First-principles data

When MoSi2-type Cr₂Al is calculated with HSE12, the V/N is 12.1 Å³/atom.